Calculated properties

Formula  Symmetry  System  Functional  Remark  Result
ScAlIn2O6  R3  -1.5% uniaxial strain along [0001]  GGA-PBE  doubtful  m_h* (harmonic average over directions) 2.941 m₀
SnGeBi4Te8  -  sheet  revTPSS  -  m_h* (harmonic average over directions) 0.618 m₀
rhombohedral Sn2HfZrO6  R3m, #160  at 6 GPa  GGA-PBE  -  m_h* (harmonic average over directions) 0.812 m₀
Cd3Pb5O8  Imm2  -  r²SCAN  doubtful  m_h* (harmonic average over directions) 2.519 m₀
HfZrSeS3O2  -  sheet  GGA-PBEsol  -  m_h* (harmonic average over directions) 0.344 m₀
K3TaO8  I-42m  +1.6% biaxial strain in the (001) plane  r²SCAN  doubtful  m_h* (harmonic average over directions) 4.091 m₀
MgCd2ZnS4  Pm  -1.2% biaxial strain in the (001) plane  LDA  -  m_h* (harmonic average over directions) 0.433 m₀; strain energy 1.823 meV per atom; ⟨σ_∥⟩ (tension positive) -1.107 GPa
La2I3Br3  P-6  -3% biaxial strain in the (11-20) plane  LDA  -  m_h* (harmonic average over directions) 0.626 m₀